Calculated properties

crystal  space group  lab value  method  remark  polycrystalline longitudinal elastic wave velocity v$_{l}$ [km/s]  transverse elastic wave velocity in the polycrystal [km/s]  Θ$_{D}$ (elastic) [K]
In$_{2}$ZnSeS$_{3}$  Cm  -  PBEsol  -  3.930  2.182  250.2
Ir$_{4}$V$_{2}$Ti$_{2}$ScY  C222  -  PBEsol  doubtful: it relaxed to a cell whose proportions differ from the given one's by over 8%  4.809  2.143  275.8
AlGa$_{2}$As$_{3}$  C2  -  LDA  -  5.223  3.001  353.6
Si$_{2}$GeC$_{2}$  Cm  -  PET-OMat-S (machine-learned potential)  -  8.811  5.429  768.4
W$_{3}$VNb$_{4}$  Cmmm  -  PBEsol  -  4.964  2.161  287.5
SnHf$_{2}$SiO$_{8}$  Imm2  -  PBEsol  -  6.725  3.566  530.8
Ni3Pt5Si4  I-42m  -  PBEsol  -  4.734  1.971  274.4
PtPdNi2  R-3m  -  PBEsol  -  5.151  2.667  379.2
Cr$_{3}$MoNbC$_{2}$  Cm  -  PBEsol  -  7.708  4.096  621.6
Ti$_{2}$MnS$_{4}$  C2/m  -  PBEsol  -  5.620  3.744  484.8
HgAgCuSiS$_{4}$  I$\bar{4}$  -  PBEsol  -  4.431  2.050  252.5
AuNi$_{4}$  C2/m  -  r2SCAN  -  4.922  2.451  357.4
Rh$_{4}$Nb$_{4}$As$_{3}$P  Pm  -  PBEsol  -  5.919  2.892  393.7
TiN  -  longitudinal speed of sound = 9.4 km/s (Brillouin scattering), transverse speed of sound = 5.72 km/s (Brillouin scattering), Debye temperature = 636 K (B1, calorimetric, computed per mole of metal atoms only, low-temperature specific heat)  SevenNet-l3i5 (machine-learned potential)  -  9.444  5.119  800.1
MnInScSe$_{3}$  Cmcm  -  PBEsol  not the ground state  3.265  1.961  228.9
Mg2HgZnSe3S  Cm  -  PBEsol  -  4.020  1.920  220.3
Sn$_{3}$Zn$_{3}$TaZr$_{2}$Mg$_{3}$  P$\bar{1}$  -  PBEsol  -  4.792  2.784  346.9
FeRuTaSc  F$\bar{4}$3m  -  PET-OMat-S (machine-learned potential)  -  5.414  2.967  396.3
InFeCo$_{2}$  Immm  -  MACE-MPA-0 (machine-learned potential)  -  5.379  2.731  383.9
Nb$_{2}$TaTi$_{3}$GeSi$_{2}$  Amm2  -  PBEsol  -  6.328  3.464  459.4
cubic SrSnO3  Pm-3m  -  MACE-MPA-0+D3(BJ) (machine-learned potential)  -  6.555  3.790  524.5
Ga$_{4}$Al$_{2}$N$_{2}$P$_{3}$As  P1  -  PET-OMat-S+D3(BJ) (machine-learned potential)  -  6.320  3.577  459.3
RhTiAs  F$\bar{4}$3m  -  PET-OMAD-S (machine-learned potential)  -  5.741  2.723  358.1
In4B4P2Sb3As3  Fmm2  -  PET-OMAD-S (machine-learned potential)  -  4.737  2.534  303.7
AlTlFr$_{2}$F$_{6}$  Fm$\bar{3}$m  -  PET-MAD-S 1.6 (machine-learned potential)  -  3.003  1.557  193.1
InZnRhIr  P$\bar{4}$3m  -  r2SCAN  -  4.868  2.539  343.0
AlZr$_{2}$Hf$_{4}$As$_{2}$  Amm2  -  PBEsol  -  4.690  2.596  321.0
Au$_{12}$Ge  Im$\bar{3}$  -  PET-OMat-S (machine-learned potential)  -  2.887  0.942  121.1
CoNi2Cu  R-3m  -  PBEsol  -  6.061  3.223  488.2
NaCdAs  F-43m  -  PBEsol  -  3.956  2.251  262.1
Ag$_{3}$Ti$_{3}$Hf$_{3}$Hg$_{2}$Mg  Cmm2  -  r2SCAN  -  4.002  2.114  263.1
NaLi5Te2F2  I4/mmm  -  HSE06  -  4.617  2.777  365.0